- an O vacancy near the interface of amorphous SiO2 on monolayer MoS2, 6.5 Å into the amorphous SiO2 from interface 2, at a site bonded to 2 Si: HSE06+D3(BJ) (remark: one site in one model; a metastable level; a nearby site is lower; a lower state of another sort isn't counted; includes a wider rearrangement of the stack; not converged with the cell's size; this method missed its lab check) transition level above valence band of monolayer MoS2 (+2/+1) 0.81 eV, transition level below conduction band of monolayer MoS2 (+2/+1) 1.31 eV, transition level above valence band of amorphous SiO2 (+2/+1) 3.55 eV, transition level below conduction band of amorphous SiO2 (+2/+1) 3.93 eV